First-principles data

[r²SCAN] amorphous ternary oxide containing gallium and zinc in a mole ratio of 1 to 1, Ga atom (bonded to 4 O; 3.37 Å from the defect) at interstitial H (charge +1; as a hydroxyl; nearest metals Ga at 2.3 Å, Ga at 2.3 Å, Zn at 2.4 Å, Ga at 2.7 Å and Zn at 3.0 Å) (remark: such values missed their lab check; a learned potential made the glass; includes a lasting rearrangement of the glass): gallium-71 quadrupolar coupling C_Q = 18.4 MHz, quadrupole asymmetry parameter η = 0.35
[PBEsol] monoclinic (P21/c) HfO2 with Mg on 3.12% of the cation sites, compensating vacancies on 1.56% of the O sites and uncompensated vacancies on 1.56% of the O sites, stress-free, one quasi-random Hf31MgO62 cell (remark: not checked against measurements): E − E_Pca2_1 = -53.0 meV per formula unit
[r²SCAN+rVV10 with HSE06 band edges] 3R-MoS2 (space group R3m, #160), Pd_Mo (remark: a lower state may be missing; such peaks were too low in GaN): emission peak energy for radiative electron capture in charge state 0 = 0.75 eV
[PBE0-D3(BJ)//ωB97X-D3(BJ) (ωB97X-V for some structures)] gas-phase oxidative addition Ru(PhEt) + H2S → RuH(PhEt)(SH), PhEt: ethylbenzene (remark: the same calculation in ωB97M-V missed its lab check on activation energies; spin-contaminated): singlet TS enthalpy relative to isolated reactants (T = 298 K) = -60.1 kJ/mol